DFT-LDA predicts that a 2D sheet of GaInS₂Se (space group Cmc2₁, #36) (1L) has an ionization potential of 6.71 eV. HSE06 hybrid DFT gives the point defect Sb_Pb in NbO₆Pb₂Ti (space group P4/mmm, #123) (site fraction 1/8) a density of states within about 0.4 eV of the Fermi level of 0.285 states/eV per atom. HSE06 hybrid DFT predicts that the (10-10) surface of Mn2Ga2Ge (space group P-3m1) (7.1 Å film) has a magnetic moment of 1.37 μB/atom. DFT (PBEsol) predicts that Ag substituting for Pt in PtPd3Al3Si (space group R3) (1 in 4) has a substitution energy of 2.16 eV. DFT (PBEsol) gives CrB-type scandium monosilicide (space group Cmcm, #63) a density of states within about 0.4 eV of the Fermi level of 0.527 states/eV per atom. r2SCAN meta-GGA predicts that the point defect S_C in CHf₂N₃Ti₂ (space group P4/mmm, #123) (site fraction 1/4) has a lattice constant a of 4.446 Å, a lattice constant c of 4.500 Å, a mean distance from the doped site to its 6 nearest neighbours of 2.421 Å and a change in volume per atom of 3.026 %. HSE06 hybrid DFT predicts that BiCl₆CuTl(100) (space group C2, #5) (3.5 Å thick film) has a surface energy of 0.14 J/m2. OFR2 gives CuRbTe₃ (space group C2/c, #15) a density of states within about 0.4 eV of the Fermi level of 0.379 states/eV per atom. MS1 predicts that the neutral point defect Ba_La in AgBaLaS₃ (space group C2/m, #12) (36-atom supercell, referenced to the pure elements) (remark: doubtful: it includes the strain energy of another functional's geometry) has a formation energy of 2.06 eV. DFT (PBEsol) gives TiV₃(001) (space group Cmcm, #63) (6.3 Å thick film) a surface energy of 2.39 J/m2. HSE06 hybrid DFT predicts that a neutral Au vacancy (next to 1 Zn) in Ba6PtAu2Zn (space group R3) (30-atom cell, from the pure elements) (remark: doubtful: it includes the strain energy of another functional's geometry) has a formation energy of 1.33 eV. r2SCAN meta-GGA predicts that the point defect In_Ga in Ga₂MoTi₃ (space group P4/mmm, #123) (site fraction 1/8) has a density of states within about 0.4 eV of the Fermi level of 0.648 states/eV per atom. HISS gives K₃NbO₂S₂(110) (space group Fmm2, #42) (10.3 Å thick film) (remark: doubtful: it includes the strain energy of another functional's geometry) a surface energy of 0.29 J/m2. r2SCAN meta-GGA predicts that the neutral point defect Na_Mg in KMg₂NaP₂ (space group P4mm, #99) (supercell size: 24 atoms) has a net spin moment of the cell of 1 μB and a largest spin moment on one atom of 0.168 μB. HSE06 hybrid DFT predicts that the neutral point defect V_Sb (site 1 of 2) in In₂PSb (space group P1, #1) (36-atom supercell, referenced to the pure elements) (remark: doubtful: it includes the strain energy of another functional's geometry) has a formation energy of 2.90 eV. PET-OMat-S (machine-learned potential) predicts that a neutral La vacancy in LaHfP2 (space group R-3m) (28-atom cell, from the pure elements) has a formation energy of 3.70 eV. r2SCAN meta-GGA gives MnTi₂V₂(110) (space group I4/mmm, #139) (4.3 Å thick film) (remark: doubtful) a surface energy of 2.08 J/m2. r2SCAN meta-GGA gives VW₂(001) (space group I4/mmm, #139) (4.6 Å thick film) a work function of 3.68 eV. HSE06 hybrid DFT predicts that PbYbZn (space group P6₃mc, #186) has a calculated band gap of 0.00 eV. r2SCAN meta-GGA gives Ag₂AlBO₄ (space group I4̄, #82) a formation energy of -1.86 eV/atom. r2SCAN meta-GGA predicts that the neutral point defect V_Al (14-fold site) in Al₈CaMn₄ (space group Immm, #71) (26-atom supercell, referenced to the pure elements) (remark: doubtful: the cells may be in different spin or electronic states, so their differences needn't come from the stated change) has a formation energy of -0.08 eV. DFT (PBEsol) predicts that Li₂Nb₂SSe₃ (space group P3m1, #156) has a hole mass (harmonic mean over directions) of 0.654 m_e, a shear modulus (Hill average) of 53.34 GPa, a Young's modulus (Hill average) of 129.7 GPa, an elastic constant C11 of 171.7 GPa and an elastic constant C12 of 44.25 GPa. DFT-LDA gives I substituting for Te in ZnSb2Te (space group R3m) (1 in 7) (remark: doubtful: it includes the strain energy of another functional's geometry) a substitution energy of -0.04 eV. PET-OMAD-S+D3(BJ) (machine-learned potential) gives Br₄Cd₂Cl₄KRb₃ (space group Amm2, #38) a highest zone-centre vibration of the computed cell of 290.2 cm⁻¹ and an energy of mixing from Rb2CdCl2Br2 and K2CdCl2Br2 in the I4/mmm structure of 0.562 meV/atom.